compound, case, method, remark, result
anatase TiO2, "(001) film at -1% biaxial strain, space group I41/amd, the ideal anatase cell's axes a ≤ b, single domain at 0 K and fixed strain", r2SCAN+rVV10 with PBEsol's Born charges and ε∞, this method missed its lab check, "large-signal ε_r (E ⊥ film plane, ±1 MV/cm) 27.8; out-of-plane ΔP at 1 MV/cm 2.37 μC/cm2; energy density ∫E dP on charging to 1 MV/cm along the surface normal 1.19 J/cm³"
TiO2 in the rutile structure with Ga on 2 of the Ti sites and Cl on 2 of the O sites in 8 formula units, "Cm symmetry, lowest in energy of the configurations tested, zero-stress cell, axes as in ideal rutile (a ≤ b), single domain at constant strain and 0 K", DFT (LDA), "the same calculation in r2SCAN+rVV10 missed its lab check; the cell is polar, so this may be a frozen ferroelectric's response; undoped rutile TiO2 comes out much too soft", "ε_r along c between E = −1 and +1 MV/cm 43.1; field-induced polarization at 1 MV/cm along c (stiffer field polarity) 3.73 μC/cm2; charged energy density at 1 MV/cm along c, in the less polarisable sense 1.85 J/cm³; field-induced polarisation along c at 1 MV/cm, softer sense 3.73 μC/cm2; energy storage density at 1 MV/cm in the softer direction along the c axis 1.86 J/cm³"
perovskite SrTiO3 supercell of 8 formula units with 2 Ti replaced by In and 1 O removed, "most favorable arrangement found, cell and ions relaxed, space group P1, pseudo-cubic axes with a ≤ b ≤ c, monodomain fixed-strain response at 0 K", r2SCAN+rVV10 with PBEsol's Born charges and ε∞, "this method missed its lab check; the cell is polar, so this may be a frozen ferroelectric's response; omits the quantum motion that keeps real SrTiO3 non-polar", "effective dielectric constant along the a axis over a ±1 MV/cm field range 98.9; dielectric polarisation induced along a by a 1 MV cm⁻¹ field in the lower-permittivity sense 7.46 μC/cm2; energy storage density at 1 MV/cm along the a axis, in the stiffer sense 3.15 J/cm³; induced polarization P_ind (1 MV/cm, E ∥ a, softer sense) 9.88 μC/cm2; energy storage density (ESD) at 1 MV/cm in the softer of the ±a directions 4.14 J/cm³"
perovskite SrTiO3 with 2 Nd for Sr and 1 Sr vacancy in 4 formula units, "lowest arrangement found, stress-free, space group Cm, pseudocubic axes a ≤ b ≤ c, single domain at 0 K and fixed strain", r2SCAN+rVV10 with PBEsol's Born charges and ε∞, "this method missed its lab check; the cell is polar, so this may be a frozen ferroelectric's response; omits the quantum motion that keeps real SrTiO3 non-polar", effective dielectric constant along the a axis over a ±1 MV/cm field range 169; a-axis polarisation induced by a field of 1 MV/cm 14.83 μC/cm2; capacitive energy density at an a-axis electric field of 1 MV/cm 5.87 J/cm³
rutile TiO2 supercell (8 formula units) containing 1 oxygen vacancy and 2 Y substituting for Ti, "(110)-oriented film constrained to the RuO2 lattice, most stable arrangement tested, Cm phase, ideal rutile frame with a ≤ b, single-domain state at fixed strain and 0 K", DFT-PBEsol, "the same calculation in r2SCAN+rVV10 missed its lab check; the rutile cell is partly reconstructed; for one orientation of the dopants; the cell is polar, so this may be a frozen ferroelectric's response; undoped rutile TiO2 comes out much too soft", "large-signal ε_r (E ⊥ film plane, ±1 MV/cm) 12.8; out-of-plane polarization change ΔP_⊥ under a field of 1 MV/cm applied in the stiffer sense 1.04 μC/cm2; capacitive energy density at 1 MV/cm (E ⊥ film plane, stiffer bias direction) 0.52 J/cm³"
Ruddlesden–Popper (RP) compound Sr2TiO4, "(001) film clamped to the lattice of SrVO3, space group I4/mmm, the ideal Ruddlesden-Popper cell's axes a ≤ b, single domain at 0 K and fixed strain", r2SCAN+rVV10 with PBEsol's Born charges and ε∞, this method missed its lab check, "large-signal ε_r (E ⊥ film plane, ±1 MV/cm) 20.8; out-of-plane ΔP at 1 MV/cm 1.76 μC/cm2; energy density ∫E dP on charging to 1 MV/cm along the surface normal 0.88 J/cm³"
perovskite SrTiO3 with 1 Zr for Ti in 4 formula units, "(001) film at +3% biaxial strain, space group P1, pseudocubic axes a ≤ b, single domain at 0 K and fixed strain", DFT (LDA), "the same calculation in r2SCAN+rVV10 missed its lab check; for one orientation of the dopants; seems to include a switch that may be irreversible; the cell is polar, so this may be a frozen ferroelectric's response; omits the quantum motion that keeps real SrTiO3 non-polar", "large-signal ε_r (E ⊥ film plane, ±1 MV/cm) 110; out-of-plane polarization change ΔP_⊥ under a field of 1 MV/cm applied in the stiffer sense 6.40 μC/cm2; capacitive energy density at 1 MV/cm (E ⊥ film plane, stiffer bias direction) 2.89 J/cm³"
rutile TiO2, "(101) film strained 25% of the way to the lattice of SnO2, space group P1, the ideal rutile cell's axes, single domain at 0 K and fixed strain", DFT-PBEsol, the same calculation in r2SCAN+rVV10 missed its lab check; its symmetry isn't settled; undoped rutile TiO2 comes out much too soft, "large-signal ε_r (E ⊥ film plane, ±1 MV/cm) 409; out-of-plane polarization change ΔP_⊥ under a field of 1 MV/cm applied in the stiffer sense 36.07 μC/cm2; capacitive energy density at 1 MV/cm (E ⊥ film plane, stiffer bias direction) 12.12 J/cm³"
"SrTiO3 (perovskite, 4 f.u. cell, 1 Hf in place of Ti)", "(110) film with in-plane lattice fixed to that of SrRuO3, P1 symmetry, a ≤ b in pseudocubic axes, single domain, fixed strain, 0 K", DFT-PBEsol, "the same calculation in r2SCAN+rVV10 missed its lab check; for one orientation of the dopants; seems to include a switch that may be irreversible; the cell is polar, so this may be a frozen ferroelectric's response; omits the quantum motion that keeps real SrTiO3 non-polar", "large-signal ε_r (E ⊥ film plane, ±1 MV/cm) 224; out-of-plane polarization change ΔP_⊥ under a field of 1 MV/cm applied in the stiffer sense 18.41 μC/cm2; capacitive energy density at 1 MV/cm (E ⊥ film plane, stiffer bias direction) 4.65 J/cm³"
anatase TiO2 supercell of 16 formula units with 1 Sc substituting for Ti and 1 F for O, "lowest arrangement found, stress-free, space group Pmm2, the ideal anatase cell's axes a ≤ b, single domain at 0 K and fixed strain", r2SCAN+rVV10 with PBEsol's Born charges and ε∞, this method missed its lab check, effective dielectric constant along the b axis over a ±1 MV/cm field range 64.3; b-axis polarization induced by an electric field of 1 MV/cm 5.61 μC/cm2; stored energy density U under an electric field of 1 MV/cm along b 2.76 J/cm³
Sn-doped rutile TiO2 (1 Sn replacing Ti in 8 formula units), "single-domain (101) thin film with in-plane lattice fixed to that of IrO2, P-1 structure, axes as in undistorted rutile, 0 K, constant-strain conditions", DFT (LDA), the same calculation in r2SCAN+rVV10 missed its lab check; for one orientation of the dopants; undoped rutile TiO2 comes out much too soft, "large-signal ε_r (E ⊥ film plane, ±1 MV/cm) 175; out-of-plane ΔP at 1 MV/cm 15.39 μC/cm2; energy density ∫E dP on charging to 1 MV/cm along the surface normal 6.65 J/cm³"
rutile-phase TiO2 doped substitutionally with 1 Al in place of Ti and interstitially with 1 H per 8 formula units, "lowest-energy config. found, (101) film strained to match MoO2, s.g. P1, ideal rutile axes, monodomain, 0 K, const. strain", DFT-PBEsol, "the same calculation in r2SCAN+rVV10 missed its lab check; for one orientation of the dopants; the cell is polar, so this may be a frozen ferroelectric's response; undoped rutile TiO2 comes out much too soft", "large-signal ε_r (E ⊥ film plane, ±1 MV/cm) 74.3; out-of-plane polarization change ΔP_⊥ under a field of 1 MV/cm applied in the stiffer sense 6.36 μC/cm2; capacitive energy density at 1 MV/cm (E ⊥ film plane, stiffer bias direction) 3.14 J/cm³"
rutile TiO2 with 1 Al for Ti and 1 P for Ti in 8 formula units, "lowest arrangement found, stress-free, space group P1, the ideal rutile cell's axes a ≤ b, single domain at 0 K and fixed strain", DFT (LDA), "the same calculation in r2SCAN+rVV10 missed its lab check; the cell is polar, so this may be a frozen ferroelectric's response; undoped rutile TiO2 comes out much too soft", "ε_r along c between E = −1 and +1 MV/cm 50.6; field-induced polarization at 1 MV/cm along c (stiffer field polarity) 4.23 μC/cm2; charged energy density at 1 MV/cm along c, in the less polarisable sense 2.10 J/cm³; field-induced polarisation along c at 1 MV/cm, softer sense 4.55 μC/cm2; energy storage density at 1 MV/cm in the softer direction along the c axis 2.30 J/cm³"
rutile-phase TiO2 doped substitutionally with 1 Ba in place of Ti and interstitially with 2 H per 16 formula units, "most stable configuration found, fully relaxed cell, P1 symmetry, parent rutile axes a ≤ b, monodomain response at 0 K and fixed strain", r2SCAN+rVV10 with PBEsol's Born charges and ε∞, "this method missed its lab check; the rutile cell is partly reconstructed; the rutile cell can't hold a distortion that may lower it; the cell is polar, so this may be a frozen ferroelectric's response; undoped rutile TiO2 comes out much too soft", "ε_r along c between E = −1 and +1 MV/cm 111; field-induced polarization at 1 MV/cm along c (stiffer field polarity) 9.64 μC/cm2; charged energy density at 1 MV/cm along c, in the less polarisable sense 4.79 J/cm³; field-induced polarisation along c at 1 MV/cm, softer sense 9.85 μC/cm2; energy storage density at 1 MV/cm in the softer direction along the c axis 4.92 J/cm³"
perovskite SrHfO3 with 1 Sc for Hf and 1 interstitial H in 8 formula units, "lowest arrangement found, stress-free, space group P1, pseudocubic axes a ≤ b ≤ c, single domain at 0 K and fixed strain", DFT-PBEsol, not checked against measurements, ε_r along c between E = −1 and +1 MV/cm 31.2; field-induced polarization at 1 MV/cm along the c axis 2.67 μC/cm2; energy storage density at 1 MV/cm along c 1.33 J/cm³
rutile TiO2 supercell (12 formula units) containing 1 oxygen vacancy and 1 Be substituting for Ti, "most stable configuration found, fully relaxed cell, P1 symmetry, parent rutile axes a ≤ b, monodomain response at 0 K and fixed strain", DFT (LDA), "the same calculation in r2SCAN+rVV10 missed its lab check; the cell is polar, so this may be a frozen ferroelectric's response; undoped rutile TiO2 comes out much too soft", "ε_r along c between E = −1 and +1 MV/cm 139; field-induced polarization at 1 MV/cm along c (stiffer field polarity) 11.26 μC/cm2; charged energy density at 1 MV/cm along c, in the less polarisable sense 5.20 J/cm³; field-induced polarisation along c at 1 MV/cm, softer sense 13.25 μC/cm2; energy storage density at 1 MV/cm in the softer direction along the c axis 6.37 J/cm³"
rutile TiO2/SnO2 (001) superlattice, "2 cation layers alternating with 1, unstressed P21/c phase, parent rutile axes with a ≤ b, single-domain state at 0 K, strain held fixed", DFT-PBEsol, the same calculation in r2SCAN+rVV10 missed its lab check; the rutile cell can't hold a distortion that may lower it; undoped rutile TiO2 comes out much too soft, out-of-plane ε_r between E = ±1 MV/cm 47.3; ΔP_⊥ at an out-of-plane field of 1 MV/cm 4.10 μC/cm2; stored energy density U at 1 MV/cm along the stacking direction 2.05 J/cm³
perovskite CaTiO3 with 2 La for Ca and 2 Al for Ti in 8 formula units, "one quasi-random cell, stress-free, space group P1, pseudocubic axes a ≤ b ≤ c, single domain at 0 K and fixed strain", DFT (LDA), "the same calculation in r2SCAN+rVV10 missed its lab check; the perovskite cell's tilts and polarity may come from its cation order; the cell is polar, so this may be a frozen ferroelectric's response; r2SCAN+rVV10 overestimates undoped CaTiO3's permittivity", "effective dielectric constant along the b axis over a ±1 MV/cm field range 68.6; field-induced polarization at 1 MV/cm along the b axis, for the stiffer field polarity 5.53 μC/cm2; ESD at 1 MV/cm along b (stiffer bias polarity) 2.63 J/cm³; field-induced polarization at 1 MV/cm along b in the softer sense 6.43 μC/cm2; stored energy density at 1 MV/cm along the b axis for the softer field polarity 3.16 J/cm³"
perovskite-type BaTiO3, "(001) film clamped to the lattice of SrRuO3, space group P4mm, pseudocubic axes a ≤ b, single domain at 0 K and fixed strain", DFT-PBEsol, "the same calculation in r2SCAN+rVV10 missed its lab check; the cell is polar, so this may be a frozen ferroelectric's response", "large-signal ε_r (E ⊥ film plane, ±1 MV/cm) 22.4; out-of-plane polarization change ΔP_⊥ under a field of 1 MV/cm applied in the stiffer sense 1.88 μC/cm2; capacitive energy density at 1 MV/cm (E ⊥ film plane, stiffer bias direction) 0.93 J/cm³"
anatase-phase TiO2 with 2 Ga substituted for Ti and 2 H inserted interstitially in a cell of 8 formula units, "minimum-energy configuration among those examined, no residual stress, sp. gr. P21, anatase parent-cell axes (a ≤ b), monodomain at constant strain and 0 K", r2SCAN+rVV10 with PBEsol's Born charges and ε∞, this method missed its lab check, "effective dielectric constant along the b axis over a ±1 MV/cm field range 44.2; field-induced polarization at 1 MV/cm along the b axis, for the stiffer field polarity 3.76 μC/cm2; ESD at 1 MV/cm along b (stiffer bias polarity) 1.85 J/cm³; field-induced polarization at 1 MV/cm along b in the softer sense 3.88 μC/cm2; stored energy density at 1 MV/cm along the b axis for the softer field polarity 1.94 J/cm³"
B1-MgO/B1-BeO (110) superlattice, "7 and 1 cation planes in turn, stress-free, space group Pm, pseudocubic axes a ≤ b, single domain at 0 K and fixed strain", DFT-PBEsol, "not checked against measurements; r2SCAN+rVV10 misses the rise in permittivity seen in real (Be,Mg)O films", out-of-plane ε_r between E = ±1 MV/cm 9.45; ΔP_⊥ at an out-of-plane field of 1 MV/cm 0.75 μC/cm2; stored energy density U at 1 MV/cm along the stacking direction 0.37 J/cm³
Sn-substituted anatase TiO2 (2 Sn on Ti sites per 8 formula units), "one unstressed quasirandom C2/m supercell, prototype anatase axes ordered a ≤ b, constant-strain values for one domain at 0 K", DFT-PBEsol, the same calculation in r2SCAN+rVV10 missed its lab check, effective dielectric constant along the a axis over a ±1 MV/cm field range 59.7; a-axis polarisation induced by a field of 1 MV/cm 5.20 μC/cm2; capacitive energy density at an a-axis electric field of 1 MV/cm 2.52 J/cm³
rutile TiO2/GeO2 (100) superlattice, "1/3 periodicity in cation planes, lattice fixed at its zero-stress parameters, space group P2/m, directions as in ideal rutile, single domain at T = 0 K", DFT-PBEsol, the same calculation in r2SCAN+rVV10 missed its lab check; undoped rutile TiO2 comes out much too soft, out-of-plane ε_r between E = ±1 MV/cm 21.0; ΔP_⊥ at an out-of-plane field of 1 MV/cm 1.77 μC/cm2; stored energy density U at 1 MV/cm along the stacking direction 0.88 J/cm³
perovskite SrTiO3 supercell of 8 formula units with 1 Sr replaced by Bi and another 1 by Li, "lowest arrangement found, stress-free, space group Pmm2, pseudocubic axes a ≤ b ≤ c, single domain at 0 K and fixed strain", DFT (LDA), "the same calculation in r2SCAN+rVV10 missed its lab check; the cell is polar, so this may be a frozen ferroelectric's response; its symmetry isn't settled; omits the quantum motion that keeps real SrTiO3 non-polar", effective dielectric constant along the b axis over a ±1 MV/cm field range 115; b-axis polarization induced by an electric field of 1 MV/cm 10.12 μC/cm2; stored energy density U under an electric field of 1 MV/cm along b 5.12 J/cm³
rutile TiO2 with 1 Dy for Ti and 1 F for O in 8 formula units, "lowest arrangement found, stress-free, space group Cm, the ideal rutile cell's axes a ≤ b, single domain at 0 K and fixed strain", DFT-PBEsol, the same calculation in r2SCAN+rVV10 missed its lab check; undoped rutile TiO2 comes out much too soft, "effective dielectric constant along the b axis over a ±1 MV/cm field range 60.5; field-induced polarization at 1 MV/cm along the b axis, for the stiffer field polarity 5.24 μC/cm2; ESD at 1 MV/cm along b (stiffer bias polarity) 2.58 J/cm³; field-induced polarization at 1 MV/cm along b in the softer sense 5.30 μC/cm2; stored energy density at 1 MV/cm along the b axis for the softer field polarity 2.63 J/cm³"
"coherent, periodic (110) multilayer of perovskite-phase SrTiO3 and BaZrO3", "2 and 2 cation planes in turn, stress-free, space group P2, pseudocubic axes a ≤ b, single domain at 0 K and fixed strain", r2SCAN+rVV10 with PBEsol's Born charges and ε∞, "this method missed its lab check; the cell is polar, so this may be a frozen ferroelectric's response; its symmetry isn't settled; omits the quantum motion that keeps real SrTiO3 non-polar", out-of-plane ε_r between E = ±1 MV/cm 60.3; ΔP_⊥ at an out-of-plane field of 1 MV/cm 5.25 μC/cm2; stored energy density U at 1 MV/cm along the stacking direction 2.62 J/cm³
Si-substituted anatase TiO2 (4 Si on Ti sites per 8 formula units), "SQS, no configurational averaging, zero-stress cell, space group: P2221, axes: ideal anatase, a ≤ b, single domain, strain-clamped, 0 K", DFT-PBEsol, the same calculation in r2SCAN+rVV10 missed its lab check, effective dielectric constant along the b axis over a ±1 MV/cm field range 21.9; b-axis polarization induced by an electric field of 1 MV/cm 1.85 μC/cm2; stored energy density U under an electric field of 1 MV/cm along b 0.93 J/cm³
a (110) superlattice of perovskite SrTiO3 and LaAlO3, "2 and 2 cation planes in turn, stress-free, space group P2/m, pseudocubic axes a ≤ b, single domain at 0 K and fixed strain", DFT-PBEsol, the same calculation in r2SCAN+rVV10 missed its lab check; omits the quantum motion that keeps real SrTiO3 non-polar, out-of-plane ε_r between E = ±1 MV/cm 51.4; ΔP_⊥ at an out-of-plane field of 1 MV/cm 4.47 μC/cm2; stored energy density U at 1 MV/cm along the stacking direction 2.23 J/cm³
"rs-MgO (16-f.u. supercell, 4 Mg replaced with Be)", "lowest arrangement found, stress-free, space group Pmn21, pseudocubic axes a ≤ b ≤ c, single domain at 0 K and fixed strain", DFT (LDA), "not checked against measurements; r2SCAN+rVV10 misses the rise in permittivity seen in real (Be,Mg)O films", ε_r along c between E = −1 and +1 MV/cm 8.63; field-induced polarization at 1 MV/cm along the c axis 0.68 μC/cm2; energy storage density at 1 MV/cm along c 0.34 J/cm³
Ruddlesden–Popper (RP) compound Ca3Hf2O7, "(001) film at 0% biaxial strain, space group Cmc21, the ideal Ruddlesden-Popper cell's axes a ≤ b, single domain at 0 K and fixed strain", DFT (LDA), not checked against measurements, "large-signal ε_r (E ⊥ film plane, ±1 MV/cm) 20.7; out-of-plane ΔP at 1 MV/cm 1.74 μC/cm2; energy density ∫E dP on charging to 1 MV/cm along the surface normal 0.88 J/cm³"
rutile TiO2/SnO2 (100) superlattice, "3 and 3 cation planes in turn, stress-free, space group P2, the ideal rutile cell's axes, single domain at 0 K and fixed strain", r2SCAN+rVV10 with PBEsol's Born charges and ε∞, "this method missed its lab check; the cell is polar, so this may be a frozen ferroelectric's response; undoped rutile TiO2 comes out much too soft", out-of-plane ε_r between E = ±1 MV/cm 20.9; ΔP_⊥ at an out-of-plane field of 1 MV/cm 1.76 μC/cm2; stored energy density U at 1 MV/cm along the stacking direction 0.88 J/cm³
Sn-doped rutile TiO2 (4 Sn replacing Ti in 8 formula units), "one quasirandom supercell at zero stress, space group Cm, ideal rutile setting a ≤ b, single-domain response at constant strain and 0 K", DFT-PBEsol, "the same calculation in r2SCAN+rVV10 missed its lab check; the cell is polar, so this may be a frozen ferroelectric's response; undoped rutile TiO2 comes out much too soft", "ε_r along c between E = −1 and +1 MV/cm 45.2; field-induced polarization at 1 MV/cm along c (stiffer field polarity) 3.90 μC/cm2; charged energy density at 1 MV/cm along c, in the less polarisable sense 1.93 J/cm³; field-induced polarisation along c at 1 MV/cm, softer sense 3.93 μC/cm2; energy storage density at 1 MV/cm in the softer direction along the c axis 1.96 J/cm³"